DFT results

Task: estimate the DFT (r2SCAN) result for Ti2Rh5Si (Pbam).
Answer: imaginary part of the dielectric constant due to interband transitions at 3 eV 35 and imaginary part of the dielectric constant due to interband transitions at 5 eV 9.8

Task: estimate the r²SCAN+rVV10 result for C20H14CuN10O14S4 (#2).
Answer: energy above the hull (EAH) 548 meV/atom, crystal binding energy relative to isolated atoms 4.71 eV atom⁻¹ and calculated density 1.90 g/cm³